Calculated properties

Cd3(AsO4)2 in P21/c, In on Cd's site, site 4e at 0.05 0.12 0.16, in the growth that favours it most by r2SCAN with HSE06 band edges → formation energy with Fermi level at valence band top (charge +1) -2.48 eV, formation energy with Fermi level at valence band top (charge 0) 0.99 eV
orthorhombic Ba4MgSi2N6 in Fddd, #70, point defect C_N, at (0.12, 0.51, 0.12), Wyckoff 16f by HSE06 → transition level above valence band (+1/0) 0.22 eV, transition level below conduction band (+1/0) 2.34 eV, transition level above valence band (0/-1) 1.09 eV, transition level below conduction band (0/-1) 1.46 eV